When CaMn3SiGe3O12 (R-3) (lattice parameters set to CaCu3SiGe3O12 values) is calculated with MS1, the magnetization M is 0.75 μ_B/atom.